MgTi2O5(001) [Cmcm]/BaAgSb(10-10) [P63/mmc] / r²SCAN+rVV10 / work of separation 0.490 J/m² / shortest distance across 2.25 Å / interface dipole -0.609 eV
Fddd TiGe2(010) on P-3m1 BaMg2P2(10-11), fit 3 / r²SCAN+rVV10 (remark: this method failed a lab check: work of separation) / work of separation 0.853 J/m²
Im-3m Nb(110) on P63/mmc Pr(0001) / r²SCAN+rVV10 / work of separation 2.68 J/m² / shortest distance across 2.99 Å / contact potential 1.37 eV
Ca3Ti2O7(100) [Cmc21]/CaO2(001) [I4/mmm] / r²SCAN+rVV10 / work of separation 0.606 J/m² / shortest distance across 2.31 Å / interface dipole -0.451 eV